Mg3Ni2Ga [Fd-3m], neutral C interstitial, 24-atom cell, from the pure elements by optB88-vdW (remark: doubtful: it includes the strain energy of another functional's geometry) -> formation enthalpy 1.91 eV
TiSnPt$_{2}$S$_{8}$ [P2/m, monoclinic], neutral sulfur-on-platinum antisite defect (site 2 of 2), 24-atom supercell, elemental reference states by revTPSS (remark: doubtful: it includes the strain energy of another functional's geometry) -> formation enthalpy 2.53 eV
ordered Hg$_{0.5}$Zn$_{0.5}$Te [P1, triclinic], neutral tellurium monovacancy (site 2 of 6), 24-atom supercell, elemental reference states by DFT-r2SCAN -> formation enthalpy 1.44 eV
Ta$_{7}$VC$_{8}$ [P-1, triclinic], neutral tantalum monovacancy (site 4 of 4), 32-atom supercell, elemental reference states by DFT-r2SCAN -> formation enthalpy 4.40 eV